Hf4CoP (space group #124)
functional: r²SCAN
volume-specific absorption cross-section σ_abs/V of a small sphere in H₂O (400–700 nm): 15 μm²/μm³
volume-specific absorption cross-section σ_abs/V of a small sphere in H₂O (700–1350 nm): 5.0 μm²/μm³